DFT results

Si(100)-(2×1), with one H on each dimer atom, carrying the product of Mo(PhEt)2 → Mo(PhEt)* + PhEt (with further changes of bonds), reaction MoH2(PhEt)* + H2 → MoH2(H2)* + PhEt, surface cell area 1.18 nm² by HSE06-D3(BJ)//r2SCAN+rVV10 (remark: not checked against measurements; a lower path may exist; the precursor's own reaction is doubtful; the products lie above the transition state) => reaction barrier from the adsorbed state 1.78 eV, ΔE‡ relative to the separated reactants 1.68 eV
a-HfO2 (6.7 OH/nm²), reaction C8H18O3P* + H2O → OctPO3H2 + OH* at a full inhibitor layer of octylphosphonic acid (bound by OctPO3H2 + OH* → PC8H17O3* + H* + H2O; 5.0 per nm²), surface cell area 1.19 nm² by rev-vdW-DF2//r2SCAN+rVV10 (remark: r2SCAN+rVV10 missed its lab check on layers' densities and losses; a higher saddle may lie on the way; an unconfirmed saddle; one patch of a glass that a learned potential made; other bonds change too; the top comes before the co-reactant splits) => reaction barrier from the adsorbed state 0.55 eV, ΔE‡ relative to the separated reactants 0.35 eV
clean TiN(100) surface, reaction Ir(acac)3 → IrC5H7O2* + C5H7O2* + C5H7O2* (in which further bonds part too; Ir(acac)3 = tris(acetylacetonato)iridium), surface cell area 1.78 nm² by RPBE//r2SCAN+rVV10 (remark: r2SCAN+rVV10 missed its lab check on barriers; a structure isn't fully relaxed; the adsorbed molecule has a nearly broken bond) => reaction barrier from the adsorbed state -0.02 eV
clean W(110) surface, reaction Mo(NMe2)4 → C8H23MoN4* + H* (by C-H scission; Mo(NMe2)4 = tetrakis(dimethylamido)molybdenum) at a full inhibitor layer of aniline (bound by aniline → C6H6N* + ½ H2; 2.7 per nm²), less one molecule per cell,, surface cell area 1.48 nm² by r2SCAN+rVV10 (remark: not checked against measurements; an unconfirmed saddle; its electronic state is in doubt) => reaction barrier from the adsorbed state 0.58 eV
(0001)-oriented β-Si3N4 surface exposing 6.0 Si-H sites/nm² and 6.0 NH sites/nm², reaction Si-H* + RuCp2 → Si-Ru(C5H5)* + CpH (RuCp2 = bis(cyclopentadienyl)ruthenium), surface cell area 1.50 nm² by r2SCAN+rVV10 (remark: this method missed its lab check on barriers; a lower path may exist) => reaction barrier from the adsorbed state 2.62 eV, ΔE‡ relative to the separated reactants 1.99 eV
a-SiO2 (4.1 OH/nm²), reaction Ir(MeCp)(chd) → Ir(MeCp)* + chd (Ir(MeCp)(chd) = (1,3-cyclohexadiene)(methylcyclopentadienyl)iridium), surface cell area 1.45 nm² by ωB97M-V//r2SCAN+rVV10 (remark: r2SCAN+rVV10 missed its lab check on barriers; one patch of a glass that a learned potential made; the products lie above the transition state; the slab has a lower form) => reaction barrier from the adsorbed state 2.28 eV, ΔE‡ relative to the separated reactants 1.11 eV
Ru(0001), with a quarter layer of O in hcp hollows (2×2), reaction Hf(NMe2)4 → Hf(NMe2)3* + NMe2* (Hf(NMe2)4 = tetrakis(dimethylamido)hafnium), 1.01 nm² cell by RPBE//r2SCAN+rVV10 (remark: r2SCAN+rVV10 missed its lab check on barriers; an approximate top, which may be no true saddle; crowded by its periodic images; the saddle may be that of another motion) => reaction barrier from the adsorbed state 0.15 eV, ΔE‡ relative to the separated reactants 0.94 eV
amorphous MoO3 with 4.1 OH per nm² (a model of molybdenum's native oxide), carrying the product of O-H* + Ru(EtCp)(NC4H4) → O-Ru(EtCp)* + pyrrole, reaction Ru(EtCp)* + H2 → RuH* + EtCpH, surface cell area 1.46 nm² by optB88-vdW//r2SCAN+rVV10 (remark: not checked against measurements; from a constrained structure, not a true saddle; one patch of a glass that a learned potential made; the precursor's own reaction is doubtful) => reaction barrier from the adsorbed state 0.57 eV, ΔE‡ relative to the separated reactants 0.44 eV
amorphous WO3 with 4.1 OH per nm² (a model of tungsten's native oxide), reaction O-H* + Ru(EtCp)(dmpd) → O-Ru(EtCp)* + Hdmpd (Ru(EtCp)(dmpd) = (2,4-dimethylpentadienyl)(ethylcyclopentadienyl)ruthenium), 1.46 nm² cell by rev-vdW-DF2//r2SCAN+rVV10 (remark: r2SCAN+rVV10 missed its lab check on barriers; a lower path may exist; one patch of a glass that a learned potential made; the saddle may be that of another motion) => reaction barrier from the adsorbed state 0.23 eV, ΔE‡ relative to the separated reactants -0.68 eV, largest local barrier along the path, from an on-path minimum 0.38 eV
a-Al2O3 surface covered with fluorine at 7.2 atoms/nm², reaction Ru(dmbd)(CO)3 → Ru(dmbd)(CO)2* + CO (Ru(dmbd)(CO)3 = tricarbonyl(2,3-dimethylbutadiene)ruthenium), surface cell area 1.11 nm² by HSE06-D3(BJ)//r2SCAN+rVV10 (remark: r2SCAN+rVV10 missed its lab check on barriers; one patch of a glass that a learned potential made; the slab has a lower form) => reaction barrier from the adsorbed state 1.59 eV, ΔE‡ relative to the separated reactants 0.34 eV
clean Co(0001) surface, reaction Co(CO)3(NO) → Co(CO)3* + NO*, surface cell area 0.84 nm² by optB88-vdW//r2SCAN+rVV10 (remark: r2SCAN+rVV10 missed its lab check on barriers) => reaction barrier from the adsorbed state 0.39 eV, ΔE‡ relative to the separated reactants -2.13 eV
a-Ta2O5 (4.7 OH/nm²), reaction Ru(cymene)(chd) → Ru(cymene)* + chd (Ru(cymene)(chd) = (1,3-cyclohexadiene)(p-cymene)ruthenium), surface cell area 1.27 nm² by r2SCAN+rVV10 (remark: this method missed its lab check on barriers; a lower path may exist; one patch of a glass that a learned potential made; the slab has a lower form) => reaction barrier from the adsorbed state 2.44 eV, ΔE‡ relative to the separated reactants 0.94 eV
bare Cu(111), reaction Hf(MeCp)2Me2 → C14H19Hf* + H* (by C-H scission; Hf(MeCp)2Me2 = dimethylbis(methylcyclopentadienyl)hafnium), 1.48 nm² cell by rev-vdW-DF2//r2SCAN+rVV10 (remark: r2SCAN+rVV10 missed its lab check on barriers) => reaction barrier from the adsorbed state 1.38 eV, ΔE‡ relative to the separated reactants 0.54 eV
bare Ge(100), with buckled dimers (p(2×2)), reaction PH2(tBu) → PH(tBu)* + H* (PH2(tBu) = (tert-butyl)phosphine), 1.28 nm² cell by optB88-vdW//r2SCAN+rVV10 (remark: r2SCAN+rVV10 missed its lab check on barriers; a lower path may exist) => reaction barrier from the adsorbed state 0.95 eV, ΔE‡ relative to the separated reactants -0.40 eV
distorted cubic TaN(100), bare, reaction RuCpEt(CO)2 → Ru(C5H5)(CO)2* + Et* (RuCpEt(CO)2 = dicarbonyl(cyclopentadienyl)(ethyl)ruthenium), surface cell area 1.54 nm² by RPBE//r2SCAN+rVV10 (remark: r2SCAN+rVV10 missed its lab check on barriers; a structure isn't fully relaxed; its electronic state is in doubt; the ideal slab's distortion is peculiar to this cell) => reaction barrier from the adsorbed state 0.71 eV, ΔE‡ relative to the separated reactants 0.18 eV